Simulation summary

TPSS run on ScBa2TaO6 (Amm2) finished: me* = 0.53 m_e